Simulation summary

| compound | space group | functional | result |
|---|---|---|---|
| Mn₃GeP₄ | Cm, no. 8 | r2SCAN | mean atomic volume 20.3 Å³ per atom |
| MgTa₂N₄ | Cm, no. 8 | r2SCAN | mass per unit volume 8.95 g/cm^3; formation energy with respect to competing phases 99 meV atom⁻¹; cohesive energy of the solid 6.45 eV/atom |